When tetragonal Cu2GaBSe4 in I-4 is calculated with PET-MAD-S 1.6 (machine-learned potential), the incompressibility is 73 GPa. We ran PET-MAD-S 1.6 (machine-learned potential) on Ga6As5Sb in P3m1 and found that its isotropic shear modulus μ (Hill approximation) is 38.27 GPa, its Hill-averaged Young's modulus is 94.93 GPa, its C11 is 115.5 GPa, its C12 is 39.53 GPa, its C13 is 25.23 GPa and its C33 is 137.8 GPa. We ran PBEsol on monoclinic CsRbBi2F8 in C2 (remark: doubtful) and found that its effective mass of electrons is 1.24 m_0. We ran HSE06 on Al4N3P in Pm and found that its formation energy per atom is -1.06 eV atom⁻¹. We ran Stillinger-Weber (force field) on orthorhombic Cd5S3Te2 in Imm2 and found that its min. optical phonon freq. at Γ (imag. as negative) is 54.52 cm-1. We ran r2SCAN on Hf2C in R-3m and found that its volume is 16.3 Å3/atom. We ran LDA on tetragonal K2BaTa2O7 in I4/mmm and found that its average high-frequency dielectric constant is 4.329, its long-wavelength index of refraction (isotropic average) is 2.080 and its linear birefringence (e-ray index minus o-ray index) is -0.172. We ran HSE06 on cubic K in Im-3m (+1% biaxial strain in the (001) plane) and found that its N(E) within ~0.2 eV of E_F is 0.656 states/eV per atom and its average band velocity magnitude at E_F is 9.628 10⁵ m/s. We ran MACE-MPA-0 (machine-learned potential) on tetragonal Ga5P2As3 in I-4m2 (remark: without LO-TO splitting) and found that its highest Γ-point phonon frequency is 342 cm-1. We ran rev-vdW-DF2 on monoclinic Hf4ZrTiN4 in P2/m and found that its N(E) within ~0.4 eV of E_F is 0.487 states/eV per atom. When rhombohedral SrPbF6 in R-3 is calculated with PBEsol, the average high-frequency dielectric constant is 2.060, the long-wavelength index of refraction (isotropic average) is 1.435 and the linear birefringence (e-ray index minus o-ray index) is 0.004. We ran r2SCAN on orthorhombic CsAuCaTe2 in Cmme and found that its volume is 40.3 Å3/atom. When ZrGaAl2 in I4/mmm is calculated with rVV10, the N(E) within ~0.2 eV of E_F is 0.317 states/eV per atom and the average band velocity magnitude at E_F is 6.621 10⁵ m/s. When orthorhombic SiGe in Imm2 (-1.6% biaxial strain in the (001) plane) is calculated with PET-OMat-S (machine-learned potential), the min. optical phonon freq. at Γ (imag. as negative) is 96.35 cm-1. When rhombohedral CoPt2Al4 in R-3m (+1.2% biaxial strain in the (0001) plane) is calculated with r2SCAN, the lattice strain perpendicular to the (0001) planes is -0.834 %. When cubic NiSi2 in Fm-3m is calculated with LDA, the min. optical phonon freq. at Γ (imag. as negative) is 314.6 cm-1. We ran r2SCAN on orthorhombic MgZn3O4 in Cmmm and found that its unit-cell parameter a is 6.019 Å, its unit cell dimension b is 8.513 Å, its unit-cell parameter c is 3.016 Å, its volumetric mass density is 6.113 g/cm3 and its ⟨d_NN⟩ is 2.119 Å. We ran SevenNet-l3i5 (machine-learned potential) on monoclinic SnPbMg2SeTe3 in Pm and found that its incompressibility is 29 GPa. When orthorhombic AlCoRhNi in Pmmm is calculated with HISS (remark: doubtful: it relaxed to a cell whose proportions differ from the given one's by over 8%), the N(E) within ~0.2 eV of E_F is 0.247 states/eV per atom, the degree of spin polarisation around E_F is -34.40 %, the isotropic shear modulus μ (Hill approximation) is 70.28 GPa, the Hill-averaged Young's modulus is 184.6 GPa, the highest spin magnetic moment among all atomic sites is 2.102 μB and the isotropic Poisson ratio (VRH) is 0.313. When orthorhombic ZrTaNb2N4 in Pmm2 is calculated with PBEsol, the ρ(300 K) is 24.8 μΩ·cm. When rhombohedral InGa5BSb7 in R3m is calculated with PET-OMat-S+D3(BJ) (machine-learned potential), the isotropic shear modulus μ (Hill approximation) is 26.54 GPa, the Hill-averaged Young's modulus is 67.96 GPa, the C11 is 88.67 GPa, the C12 is 32.69 GPa, the C13 is 29.04 GPa and the C33 is 105.8 GPa. We ran r2SCAN on hexagonal LaCuO2 in P63/mmc (+1% biaxial strain in the (0001) plane, other dimensions held) and found that its ⟨d_NN⟩ is 1.972 Å, its shortest O–X distance (X in the first shell) is 1.809 Å and its first-shell O bond distance (max.) is 1.809 Å. We ran HSE12 on trigonal C2GeSi9 in P3m1 and found that its computed band gap is 0.00 eV. We ran LDA on YCuSe2 in C2/m (remark: without LO-TO splitting) and found that its highest Γ-point phonon frequency is 220 cm-1.